According to HSE06-D3(BJ)//r²SCAN+rVV10 with a ωB97M-V cluster correction, the etch step (*Si)2(*SiH)Si• + SF4(g) → (*Si)2(*SiH)SiF + SF3(g) (the dangling bond taking F from SF4) on Si(100)-(2×1), with one H on each dimer atom (1.18 nm² cell) (remark: r2SCAN+rVV10 missed its lab check on barriers; semilocal DFT tends to lower or remove radicals' barriers) has an activation barrier (from the adsorbed state) of 0.48 eV and a transition-state energy (relative to the separated reactants) of 0.13 eV.

At the r²SCAN+rVV10 level, the etch step (*Ge)2GeBr2 + Br(g) → (*Ge)GeBr3 + *Ge• (Br• breaking the Ge-Ge back bond; once the site has reacted with 1 HBr) on Ge(111) with one H on each top Ge atom (A = 1.25 nm² per surface cell) (remark: this method missed its lab check on barriers; no saddle was found; semilocal DFT tends to lower or remove radicals' barriers) shows an activation barrier (from the start of the path) of 0.00 eV.

According to rev-vdW-DF2 on r²SCAN+rVV10 geometries, the reaction Si-Si + NH3 → Si-NH2 + H-Si of one molecule with one Si-Si bond in SiOₓ glass (x = 1.75, simulated as Si40O70) (for a typical Si–Si bond of 2.32 Å, with 3 O and 1 Si neighbors on the attacked atom and 2 O and 2 Si on the leaving atom, whose other bonds make angles of 106°, 106° and 117° with this bond) (remark: barely checked against measurements; the glass is a bond-switching model; other bonds change too; probably about 0.2 eV too low, to judge by coupled cluster on molecules; includes the molecule's move from another atom, where it may react more easily; the search may have missed a lower form) has an activation barrier (from the molecule's lowest state beside the bond) of 2.92 eV.

According to r²SCAN+rVV10, the etch step ClF3(g) → ClF2 (on 2 Au) + F (on 2 Au) (ClF3 breaking its Cl-F bond) on bare gold (111) facet (A = 1.16 nm² per surface cell) (remark: not checked against measurements; no saddle was found; the barrier from the intact adsorbed state is unknown) has an activation barrier (from the start of the path) of 0.00 eV.

At the HSE06-D3(BJ)//r²SCAN+rVV10 level, the etch step *InCl2 + HCl(g) → *InCl2-Cl + H (on 1 O) (HCl splitting its H-Cl bond; once the site has reacted with 2 HCl) on bare bixbyite In2O3(111) (1.78 nm² cell) (remark: not checked against measurements; the reference surface relaxed to a lower form) shows an activation barrier (from the adsorbed state) of 0.18 eV and a transition-state energy (relative to the separated reactants) of -0.42 eV.

According to PBE0-D3(BJ) on r²SCAN+rVV10 geometries, the reaction W-O + H2S → W-SH + H-O of one molecule with one W-O bond in amorphous WO3 (at one 1.7 Å bond picked for a low product, with the attacked W bonded to 4 O, and the leaving O to 1 W) (remark: barely checked against measurements; a learned potential made the glass; other bonds change too; its cells are open ones, with large voids; probably about 0.2 eV too low, to judge by coupled cluster on molecules; the search is unsure in glasses with a metal; the attacked bond doesn't fully break) has an activation barrier (from the molecule's lowest state beside the bond) of 0.78 eV.

According to RPBE//r²SCAN+rVV10, the etch step (*GeH)(*Si)2Si(OH) + H2O(g) → (*Si)2Si(OH)2 + *GeH2 (H2O breaking the Si-Ge dimer bond) on Si0.5Ge0.5(100) surface whose Si–Ge dimers bear OH on the Si end and H on the Ge end, on alternate sides of the row (initial-state d(Si–O) = 1.66 Å, d(Si–Si) = 2.35, 2.37 Å, d(Si–Ge) = 2.47 Å, 1.22 nm² surface cell) (remark: r2SCAN+rVV10 missed its lab check on barriers; one random arrangement of the alloy) has an activation barrier (from the adsorbed state) of 1.40 eV, a transition-state energy (relative to the separated reactants) of 1.22 eV and a reverse barrier of 1.56 eV.

According to rev-vdW-DF2 on r²SCAN+rVV10 geometries, the reaction Hf-O + HCl → Hf-Cl + H-O of one molecule with one Hf-O bond in a-Hf2Si2O5N2 (at the bond giving the lowest saddle point located) (remark: barely checked against measurements; a learned potential made the glass; probably about 0.2 eV too low, to judge by coupled cluster on molecules; the search is unsure in glasses with a metal; the molecule may have easier ways to react; the attacked bond doesn't fully break) has an activation barrier (from the molecule's lowest state beside the bond) of 0.08 eV.

According to rev-vdW-DF2//r²SCAN+rVV10, the ligand transfer F* + Si(CH3)3(NMe2) → NMe2* + SiF(CH3)3, which hands NMe2 to a top Al atom (originally bonded to 6 F) on sixfold-coordinated site on the α-AlF3 (01-12) surface (A = 1.92 nm² per surface cell) (remark: r2SCAN+rVV10 missed its lab check on barriers; a higher saddle may lie on the way; the barrier may be largely the molecule's release from another site) has an activation barrier (from the adsorbed state) of 0.92 eV, a transition-state energy (relative to the separated reactants) of -0.27 eV, a reverse barrier (from the adsorbed products) of 0.86 eV and an overall barrier (largest rise from any state to a later one, desorption included) of 1.45 eV.

At the HSE06-D3(BJ)//r²SCAN+rVV10 level, the etch step *Al + *NH + HCl(g) + H2O(g) → *Al-Cl + *NH-H + H2O(g) (HCl splitting its H-Cl bond over Al and NH, with H2O as the proton's relay) on AlN(10-10) surface with one OH on every surface Al atom and one H on every surface N atom (0.93 nm² slab model) (remark: not checked against measurements; a higher saddle may lie on the way; a lower path may exist; the saddle covers only a later part of the step; the surface is metastable, as it has a lower form) shows an activation barrier (from the adsorbed state) of 2.30 eV and a transition-state energy (relative to the separated reactants) of 1.29 eV.

At the HSE06-D3(BJ)//r²SCAN+rVV10 level, the reaction O-VCl3* + NH3 → O-VCl2(NH2)* + HCl (co-reactant's ligand exchange; following O-H* + VCl4 → O-VCl3* + HCl; the grafted V is bonded to one O and one OH of the surface) on hydroxylated α-cristobalite SiO2(101) with 4.9 single silanols per nm² (lateral cell area of 1.63 nm²) (remark: r2SCAN+rVV10 missed its lab check on barriers; a lower path may exist) shows an activation barrier (from the adsorbed state) of 1.77 eV, a transition-state energy (relative to the separated reactants) of 0.40 eV, a reverse barrier (from the adsorbed products) of 0.17 eV and an overall barrier (largest rise from any state to a later one, desorption included) of 1.86 eV.

According to ωB97M-V//r²SCAN+rVV10, the reaction O-Al(OiPr)2* + H2O → O-Al(OH)(OiPr)* + iPrOH (co-reactant's ligand exchange; following O-H* + Al(OiPr)3 → O-Al(OiPr)2* + iPrOH; the grafted Al is bonded to one O and two OH of the surface) on hydroxylated α-Al2O3(0001), with 15.3 bridging OH per nm² (1.37 nm² cell) (remark: r2SCAN+rVV10 missed its lab check on barriers) has an activation barrier (from the adsorbed state) of 0.45 eV, a transition-state energy (relative to the separated reactants) of -0.24 eV, a reverse barrier (from the adsorbed products) of 0.13 eV and an overall barrier (largest rise from any state to a later one, desorption included) of 0.86 eV.

According to HSE06-D3(BJ)//r²SCAN+rVV10 with a ωB97M-V cluster correction, the etch step (*N)SiF3 + HF(g) → *NH + SiF4(g) (HF breaking the last Si-N back bond, with a neighbouring group of the surface as the proton's relay; once the site has reacted with 2 HF) on (0001) face of beta-Si3N4 carrying 6.0 OH and 6.0 NH groups per square nanometer (1.50 nm² slab model) (remark: r2SCAN+rVV10 missed its lab check on barriers; a lower path may exist; the surface is metastable, as it has a lower form) has an activation barrier (from the adsorbed state) of 2.06 eV, a transition-state energy (relative to the separated reactants) of 1.50 eV and a reverse barrier (from the adsorbed products) of 2.37 eV.

According to HSE06-D3(BJ)//r²SCAN+rVV10, the etch step (*NH)2(*O)Si(OH) + HF(g) → (*NH)2(*O)SiF + H2O(g) (HF replacing OH) on amorphous Si2N2O with 1.7 NH2, 3.4 OH and 3.4 NH per nm² (at the Si that starts bonded to O at 1.62, O at 1.66, N at 1.70 and N at 1.73 Å, whose 1.62 Å bond breaks, 1.18 nm² cell) (remark: r2SCAN+rVV10 missed its lab check on barriers; its edge-sharing tetrahedra may be unusually reactive; one patch of a glass that a learned potential made; one site of one small amorphous model; the surface is metastable, as it has a lower form) has an activation barrier (from the adsorbed state) of 1.57 eV.

At the HSE06-D3(BJ)//r²SCAN+rVV10 level, the etch step HF(g) → F (on 1 Zr) + H (on 1 O), with the surface's Zr-F and Zr-F formed, and O-Zr and Zr-F parted (HF splitting its H-F bond, starting over Zr and O) on fluorinated monoclinic ZrO2(-111), with 18.0 F per nm² (1.33 nm² cell) (remark: not checked against measurements; a higher saddle may lie on the way; the saddle covers only a later part of the step; the surface is metastable, as it has a lower form) shows an activation barrier (from the adsorbed state) of 1.12 eV and a transition-state energy (relative to the separated reactants) of 0.46 eV.

At the rev-vdW-DF2//r²SCAN+rVV10 level, the etch step (*Si)3CH + Br(g) → (*Si)3C• + HBr(g) (Br• taking H) on 4H-SiC(000-1) surface terminated by one H on every topmost C atom (A = 0.98 nm² per surface cell) (remark: r2SCAN+rVV10 missed its lab check on barriers; no saddle was found; on the hexagonally stacked one of this polytype's two terraces; semilocal DFT tends to lower or remove radicals' barriers; the gas has taken charge in one state, which semilocal DFT tends to put too low) shows an activation barrier (from the adsorbed state) of 1.48 eV.